At the HSE level, the (11-20) surface of Nb4AgSnC2 (space group P-6m2) (4.8 Å film) (remark: doubtful: it includes the strain energy of another functional's geometry) shows a γ_surf of 2.18 J m⁻². According to HSE, the point defect Cl(F) (site 1 of 3) in monoclinic sodium hexafluoroscandate (space group P21/c, #14) (substitution level 1/24) has a unit cell dimension a of 5.726 Å, a lattice parameter b of 5.886 Å, a unit-cell edge length c of 9.913 Å, a ⟨d_NN⟩ (dopant site, 3-fold coordination) of 2.541 Å and a relative change in volume per atom of 3.332 %. At the HSE level, tetragonal Li2CdSiTe4 (space group I-42m, #121) shows a Voigt–Reuss–Hill shear modulus of 12.76 GPa, a VRH-averaged elastic modulus E of 33.39 GPa, a C11 of 44.48 GPa, a C12 of 27.96 GPa, a C13 of 21.17 GPa and a C33 of 36.14 GPa. At the DD-RSH-CAM level, the point defect N(O) (site 1 of 4) in orthorhombic TiI2O7 (space group Cmc21, #36) (substitution level 1/28) shows a theoretical energy gap between occupied and unoccupied states of 2.389 eV, a total spin moment per cell of 1 μ_B and a maximum site-projected spin moment of 0.700 μ_B. According to HSE, the (101) surface of Tl2SeBr6 (space group I4/m) (11.8 Å film) has a theoretical energy band gap of 2.83 eV. According to PET-OMAD-S (machine-learned potential), monoclinic ordered Cd0.2Hg0.2Mg0.5Zn0.1Se (space group Pm, #6) has a shear sound speed (polycrystalline) of 1.665 km s⁻¹ and a Debye characteristic temperature from elastic data of 187.0 K. At the MACE-MPA-0 (machine-learned potential) level, Sr2PdAuIn4 (space group Amm2) shows an atomic volume of 25.8 A^3/atom. According to HSE, a (1 0 1) slab of tetragonal ordered In0.5Ga0.5Te (space group I4/mcm, #140) (film thickness 5.2 Å) has an electron affinity of 4.07 eV. According to r2SCAN+D3(BJ)-ATM, orthorhombic Hg3SSeTe (space group Imm2, #44) has a theoretical energy gap between occupied and unoccupied states of 0.000 eV. According to PBEsol+DMFT, the point defect Ni(Al) (site 2 of 2) in grossite calcium dialuminate (substitution level 1/16) has a largest lasting magnetic moment of any d shell in the paramagnetic regime of 2.691 μ_B and a max. d-shell μ_inst of 2.737 μ_B. According to r²SCAN, tetragonal CaMg2Cu4 (space group I4/mmm, #139) has an atomic volume of 16.8 A^3/atom. According to HSE, a (1 0 0) slab of tetragonal Hf4TaN4 (space group I4/m, #87) (film thickness 14.0 Å) (remark: doubtful: it includes the strain energy of another functional's geometry) has a γ_surf of 2.30 J m⁻². According to r²SCAN, the point defect Ge(Nb) in Nb2AlC MAX phase (substitution level 1/16) has a unit cell dimension a of 3.096 Å, a unit-cell edge length c of 14.10 Å, a ⟨d_NN⟩ (dopant site, 3-fold coordination) of 2.576 Å and a relative change in volume per atom of 0.471 %. According to r2SCAN+D3(BJ)-ATM, a (1 0 0) slab of orthorhombic potassium cuprate(III) (space group Cmcm, #63) (film thickness 4.5 Å) has an ionization energy of 3.44 eV. According to r²SCAN, tetragonal Ti4NbCo5 (space group P4/mmm, #123) (remark: doubtful) has an E_f of -0.37 eV atom⁻¹. At the DFT-LDA level, a (11-20) slab of trigonal Nb3CrAl2C2 (space group P3m1, #156) (film thickness 7.6 Å) shows a density of electronic states g(E) within roughly 0.2 eV on either side of the Fermi level of 0.703 states/eV per atom, a degree of spin polarisation around E_F of 2.76 % and a maximum site-projected spin moment of 1.717 μ_B.